Ag$_{2}$HfWO$_{6}$ in R3, #146 by DFT-HSE06 => a-axis lattice constant 5.392 Å, unit cell dimension c 16.52 Å, density 8.073 g/cm3, mean nearest-neighbour distance 2.028 Å
YGa3B4O12 in R32, at 16 GPa by DFT-HSE06 => a-axis lattice constant 9.303 Å, unit cell dimension c 7.141 Å, density 4.964 g/cm3, mean nearest-neighbour distance 1.480 Å, mean distance d$_{avg}$ of the 6 nearest atoms from the Ga site 1.924 Å
VNi$_{2}$Al in P4/mmm, #123, (001)-plane biaxial strain: +2% by DFT-r2SCAN => a-axis lattice constant 2.703 Å, unit cell dimension c 6.485 Å, density 6.846 g/cm3, mean nearest-neighbour distance 2.481 Å, minimum distance from Al to its nearest neighbors 2.456 Å, distance from Al to its farthest first-shell neighbor 2.703 Å
Pd$_{2}$AuMg in P4$_{2}$/mmc, #131 by DFT-r2SCAN => a-axis lattice constant 6.478 Å, unit cell dimension c 6.075 Å, density 11.31 g/cm3, mean nearest-neighbour distance 2.719 Å, minimum distance from Pd to its nearest neighbors 2.689 Å, distance from Pd to its farthest first-shell neighbor 3.340 Å
Ti$_{2}$Co$_{3}$NiAl$_{10}$ in Amm2, #38 by DFT-r2SCAN => a-axis lattice constant 5.493 Å, b-axis lattice constant 5.494 Å, unit cell dimension c 14.35 Å, density 4.608 g/cm3, mean nearest-neighbour distance 2.475 Å, minimum distance from Al to its nearest neighbors 2.382 Å
CoAlCl$_{6}$ in C2/m, #12 by r2SCAN+rVV10 => a-axis lattice constant 11.60 Å, b-axis lattice constant 10.07 Å, unit cell dimension c 5.817 Å, density 2.964 g/cm3, mean nearest-neighbour distance 2.262 Å, angle β between the conventional lattice vectors a and c 100.1 degrees
Sn5STe4 in R3m, +3% biaxial strain in the (11-20) plane by DFT-PBEsol => a-axis lattice constant 4.457 Å, unit cell dimension c 54.75 Å, density 6.157 g/cm3, mean nearest-neighbour distance 2.976 Å, minimum distance from Sn to its nearest neighbors 2.753 Å, distance from Sn to its farthest first-shell neighbor 3.443 Å
AgTeS2 in Pmn21, +2% biaxial strain in the (010) plane by DFT-r2SCAN => a-axis lattice constant 3.725 Å, b-axis lattice constant 7.407 Å, unit cell dimension c 7.443 Å, density 4.845 g/cm3, mean nearest-neighbour distance 2.371 Å, minimum distance from Te to its nearest neighbors 2.315 Å
NaAgBaFeV$_{2}$O$_{8}$ in P3m1, #156 by DFT-r2SCAN => a-axis lattice constant 5.495 Å, unit cell dimension c 6.922 Å, density 5.081 g/cm3, mean nearest-neighbour distance 1.893 Å
Ba$_{6}$SSe$_{3}$Te$_{2}$ in C2/m, #12, (100)-plane biaxial strain: -2.4% by DFT-HSE06 => a-axis lattice constant 20.90 Å, b-axis lattice constant 4.640 Å, unit cell dimension c 9.314 Å, density 5.085 g/cm3, mean nearest-neighbour distance 3.248 Å, minimum distance from Ba to its nearest neighbors 3.203 Å
SrMg$_{4}$Ge$_{3}$ in P4/mmm, #123 by DFT-r2SCAN => a-axis lattice constant 4.533 Å, unit cell dimension c 8.765 Å, density 3.713 g/cm3, mean nearest-neighbour distance 2.779 Å
RuTiTaO$_{6}$ in P4$_{2}$nm, #102 by DFT-r2SCAN => a-axis lattice constant 4.723 Å, unit cell dimension c 8.907 Å, density 7.119 g/cm3, mean nearest-neighbour distance 1.972 Å, minimum distance from Ta to its nearest neighbors 1.967 Å, distance from Ta to its farthest first-shell neighbor 2.017 Å
SnInO4 in I-4m2, -2.4% biaxial strain in the (110) plane by DFT-r2SCAN => a-axis lattice constant 4.083 Å, unit cell dimension c 10.22 Å, density 5.810 g/cm3, mean nearest-neighbour distance 2.056 Å, minimum distance from In to its nearest neighbors 2.107 Å, distance from In to its farthest first-shell neighbor 2.225 Å
LaNi$_{7}$O$_{12}$ in Im$\bar{3}$, #204, P = 6 GPa by DFT-r2SCAN => a-axis lattice constant 7.148 Å, density 6.746 g/cm3, mean nearest-neighbour distance 1.898 Å, minimum distance from La to its nearest neighbors 2.580 Å, distance from La to its farthest first-shell neighbor 2.580 Å, relative change in volume ΔV/V$_{0}$ -2.549 %
In$_{3}$GaN$_{3}$Sb in P3m1, #156 by r2SCAN+rVV10 => a-axis lattice constant 3.362 Å, unit cell dimension c 15.01 Å, density 6.529 g/cm3, mean nearest-neighbour distance 2.162 Å, minimum distance from N to its nearest neighbors 1.921 Å, distance from N to its farthest first-shell neighbor 2.211 Å
α-zinc phosphide in P4$_{2}$/nmc, #137, (001)-plane biaxial strain: -1% by DFT-HSE06 => a-axis lattice constant 8.008 Å, unit cell dimension c 11.51 Å, density 4.644 g/cm3, mean nearest-neighbour distance 2.357 Å, minimum distance from P to its nearest neighbors 2.325 Å, distance from P to its farthest first-shell neighbor 2.587 Å [measured: unstrained Zn3P2 (tetragonal, P42/nmc): a = 8.1, c = 11.45 Å, density 4.55 g/cm³ (286 K)]
lanthanum arsenate in I4$_{1}$/amd, #141, (001)-plane biaxial strain: -2% by DFT-HSE06 => a-axis lattice constant 7.255 Å, unit cell dimension c 6.644 Å, density 5.277 g/cm3, mean nearest-neighbour distance 1.807 Å, minimum distance from La to its nearest neighbors 2.401 Å, distance from La to its farthest first-shell neighbor 2.589 Å
CsRbCdNiF6 in F-43m, spins ferromagnetic by DFT-r2SCAN => a-axis lattice constant 8.552 Å, density 5.347 g/cm3, mean nearest-neighbour distance 2.251 Å
TaVIr$_{10}$ in Imm2, #44 by DFT-r2SCAN => a-axis lattice constant 8.267 Å, b-axis lattice constant 8.763 Å, unit cell dimension c 4.776 Å, density 20.68 g/cm3, mean nearest-neighbour distance 2.681 Å, minimum distance from Ta to its nearest neighbors 2.736 Å
TaPt$_{6}$Pb in Amm2, #38, (100)-plane biaxial strain: -1% by DFT-r2SCAN => a-axis lattice constant 8.092 Å, b-axis lattice constant 5.646 Å, unit cell dimension c 17.18 Å, density 19.78 g/cm3, mean nearest-neighbour distance 2.738 Å, minimum distance from Pt to its nearest neighbors 2.709 Å
CuTlS$_{2}$ in P$\bar{4}$m2, #115 by DFT-r2SCAN => a-axis lattice constant 3.992 Å, unit cell dimension c 5.598 Å, density 6.181 g/cm3, mean nearest-neighbour distance 2.376 Å [measured: CuTlS2 (chalcopyrite, I-42d): density 6.32 g/cm³]
LaAlO in P4/nmm, #129, (001)-plane biaxial strain: +2% by DFT-r2SCAN => a-axis lattice constant 4.073 Å, unit cell dimension c 8.395 Å, density 4.337 g/cm3, mean nearest-neighbour distance 2.579 Å, minimum distance from Al to its nearest neighbors 3.008 Å, distance from Al to its farthest first-shell neighbor 3.008 Å
V2Cu5Ni in P-4m2 by DFT-PBEsol => a-axis lattice constant 4.038 Å, unit cell dimension c 5.714 Å, density 8.526 g/cm3, mean nearest-neighbour distance 2.452 Å
ZrPd$_{5}$Ga in P4/mmm, #123, -2% [001] uniaxial strain by DFT-r2SCAN => a-axis lattice constant 4.049 Å, unit cell dimension c 6.838 Å, density 10.27 g/cm3, mean nearest-neighbour distance 2.593 Å, minimum distance from Ga to its nearest neighbors 2.510 Å, distance from Ga to its farthest first-shell neighbor 2.510 Å